PET-OMAD-S (machine-learned potential) predicts that chalcopyrite BeSnAs₂ has a bulk modulus B of 63 GPa.
r2SCAN meta-GGA gives Sn2TiO4 (space group P42/mbc) a formation energy of -2.21 eV per atom.
PBEsol on HSE06 bands with spin–orbit coupling predicts that InGaS₂ (space group R3m, rhombohedral) has a hole drift mobility μp (⊥ c, T = 300 K) of 19.25 cm2/V·s, a c-axis μp at 300 K of 156.9 cm2/V·s, a μh (strain-plane average, 300 K) of 19.25 cm2/V·s and a hole mobility μh normal to the plane of strain at 300 K of 156.9 cm2/V·s.
r2SCAN+SOC gives FeRhAl₂ (space group P4/mmm, tetragonal) a DOS within ~0.2 eV of EF of 0.605 states/eV per atom, a maximum local spin moment of 0.483 μ_B and a highest atom-resolved orbital moment mL in absolute value of 0.025 μ_B.
DFT (PBEsol) gives spinel CdIn2O4 (space group Fd-3m) (+2% biaxial strain in the (110) plane, other dimensions held) (remark: without LO-TO splitting) an ω_max(Γ) of 547 cm-1.
HSE06 hybrid DFT predicts that CsScCdCl₆ (space group P312, trigonal) (remark: without LO-TO splitting) has an ω_max(Γ) of 308 cm-1.
r2SCAN meta-GGA predicts that Hg₄SSeTe₂ (space group P3m1, trigonal) (at the lattice parameters of Cd₄SSeTe₂) (remark: without LO-TO splitting) has an ω_max(Γ) of 247 cm-1.
MACE-MPA-0 (machine-learned potential) predicts that Ac₂YTl₃Te₆ (space group C2/m, monoclinic) ((010) plane strained biaxially by +2%) has an average volume per atom of 40.1 A^3/atom.
r2SCAN meta-GGA gives CaPd₂Ga₃ (space group P6/mmm, hexagonal) a lattice parameter a of 5.387 Å, a cell parameter along the c axis of 4.220 Å, a mass density of 7.234 g/cc and an average nearest-neighbour interatomic distance of 2.703 Å.
DFT (PBEsol) gives InAu₂ZnGa (space group P3m1, trigonal) a softest optical mode frequency at q = 0 (negative if unstable) of 41.10 cm-1.
r2SCAN meta-GGA gives Mg₂CdZn₃S₆ (space group P3m1, trigonal) a formation energy of -1.01 eV per atom.
r2SCAN meta-GGA gives Na₂InBi (space group Cmcm, orthorhombic) (remark: doubtful) a DOS within ~0.2 eV of EF of 0.453 states/eV per atom.
optB88-vdW predicts that SnGe (space group P3̄m1, trigonal) (at 2 GPa) (remark: without LO-TO splitting) has an ω_max(Γ) of 225 cm-1.
PET-MAD-S 1.6 (machine-learned potential) gives wurtzite indium arsenide (space group P6₃mc, hexagonal) (+2% uniaxial deformation along [112̄0]) a softest optical mode frequency at q = 0 (negative if unstable) of 44.30 cm-1.
DFT (PBEsol) gives Fe2Co (space group Fd-3m) a formation energy of 0.22 eV per atom.
DFT (PBEsol) gives Al₃Se₂S₂ (space group C2/m, monoclinic) a DOS within ~0.4 eV of EF of 0.196 states/eV per atom, a polycrystalline shear modulus in the Voigt-Reuss-Hill approximation of 42.61 GPa, a Hill-averaged Young's modulus of 105.1 GPa, a highest Γ-point phonon frequency of the simulation cell of 387.0 cm-1, an isotropic Poisson ratio (VRH) of 0.233 and a polycrystalline longitudinal elastic wave velocity vl of 5.639 km s⁻¹.